First-principles data

Within r²SCAN, Cu2PtFe (space group P4mm) is found to have a lowest optical-branch frequency at the BZ center (negative for an imaginary mode) of 105.2 cm^-1. MgBaO2 (space group P3121) was studied in GGA-PBEsol, where its lowest optical-branch frequency at the BZ center (negative for an imaginary mode) equals 77.04 cm^-1, its average κ_L at 300 K equals 4.064 W/(m·K), its lattice thermal conductivity perpendicular to the c axis at 300 K equals 3.995 W/(m·K), its lattice thermal conductivity in the c direction at 300 K equals 4.201 W/(m·K) and its directionally averaged lattice thermal conductivity at 300 K without isotope scattering equals 4.080 W/(m·K). Within BLYP, Ag3AuLa2 (space group Pmm2) (pressure: 4 GPa) is found to have an average DOS within approximately ±0.2 eV of the Fermi level of 0.885 states/eV per atom. Within r2SCAN+rVV10, Lu2N (space group P-3m1) is found to have an average DOS within approximately ±0.2 eV of the Fermi level of 0.867 states/eV per atom and an average Fermi velocity of 2.839 10⁵ m/s. Within r²SCAN, Pb2TlKCl6 (space group R3) (biaxially strained by +1% in the (10-10) plane) is found to have a strain energy per atom of 0.349 meV/atom and a mean in-plane stress σ_∥ (positive = tensile) of 0.171 GPa. CuCaSiGe2 (space group I4mm) was studied in MS0, where its average DOS within approximately ±0.2 eV of the Fermi level equals 0.207 states/eV per atom. Within r2SCAN+SOC, ordered Pb2Si0.5Ge2.5 (space group Cm) is found to have a formation energy per atom of 0.21 eV atom⁻¹. Within EAM (force field), Ta4W5 (space group P-3m1) is found to have an arithmetic mean of the Voigt and Reuss shear moduli of 109.9 GPa, a Young's modulus (Voigt–Reuss–Hill average) of 287.4 GPa, a C11 of 405.7 GPa, a C12 of 178.6 GPa, a C13 of 165.0 GPa and a C33 of 409.4 GPa. Within r²SCAN, Be2Cd2STe3 (space group Pmm2) (on the lattice of Be2Hg2STe3) is found to have a lowest optical-branch frequency at the BZ center (negative for an imaginary mode) of 28.62 cm^-1. Mg2Hg3Se3Te2 (space group R3m) was studied in GGA-PBEsol, where its lowest optical-branch frequency at the BZ center (negative for an imaginary mode) equals 16.55 cm^-1. Within PET-OMAD-S (machine-learned potential), GaTa2Si (space group R3m) (remark: doubtful: it relaxed to a cell whose proportions differ from the given one's by over 8%) is found to have a formation energy per atom of -0.04 eV atom⁻¹. Within LDA, Al2Ge2O7 (space group C2/m) is found to have a CBM effective mass of 0.36 m_0. SrAg2Se2 (space group P-3m1) was studied in GGA-PBEsol, where its atomic volume equals 23.7 Å³/atom. Within r²SCAN, GaAl3As2PSb (space group Pm) (+0.5% biaxial strain in the (001) plane) is found to have a strain energy per atom of 0.589 meV/atom and a mean in-plane stress σ_∥ (positive = tensile) of 0.786 GPa. CdBeO2 (space group I-42d) (pressure: 6 GPa) was studied in PBEsol+D3(BJ)-ATM, where its lowest optical-branch frequency at the BZ center (negative for an imaginary mode) equals 119.0 cm^-1, its mean electronic dielectric constant ε_∞ equals 4.718, its long-wavelength index of refraction (isotropic average) equals 2.172 and its n_e − n_o equals -0.008. MgNaBN2 (space group I-4m2) was studied in GGA-PBEsol, where its static relative permittivity equals 6.0. Within GGA-PBEsol, Al4AsSb3 (space group P-4m2) (-2% uniaxial strain along [100]) (remark: without LO-TO splitting) is found to have an ω_max(Γ) of 351 cm^-1. NbTiCN (space group P4/mmm) (using the ZrNbCN cell parameters) was studied in r²SCAN, where its lowest optical-branch frequency at the BZ center (negative for an imaginary mode) equals 160.2 cm^-1. TiZr2WN4 (space group Pmm2) was studied in HSE06, where its average DOS within approximately ±0.2 eV of the Fermi level equals 0.288 states/eV per atom. Within rev-vdW-DF2, SrCaBi2O6 (space group R3) (-2.25% biaxial strain in the (10-10) plane, other dimensions held) is found to have a strain energy per atom of 9.703 meV/atom and a mean in-plane stress σ_∥ (positive = tensile) of -4.581 GPa. AgZnGaSe3 (space group Cm) was studied in HSE06, where its a-axis length equals 13.62 Å, its length of lattice vector b equals 4.028 Å, its unit cell dimension c equals 5.952 Å, its mass per unit volume equals 5.422 g/cm³, its mean nearest-neighbour (NN) spacing equals 2.451 Å and its interaxial angle β in the conventional cell equals 115.8 deg. InKO2 (space group P-3m1) was studied in GGA-PBEsol, where its static relative permittivity equals 11.1. HgAu2Cl3I (space group P1) was studied in DD-r2SCANH, where its calculated E_g equals 2.64 eV. Within GGA-PBEsol, AgNi3N (space group Pm-3m) (biaxially strained by +1.5% in the (001) plane) is found to have an average DOS within approximately ±0.2 eV of the Fermi level of 1.051 states/eV per atom, a spin polarization near E_F of -4.81 %, a largest local spin magnetic moment μ_spin of 0.068 μ_B, a strain energy per atom of 5.283 meV/atom and a mean in-plane stress σ_∥ (positive = tensile) of 5.080 GPa.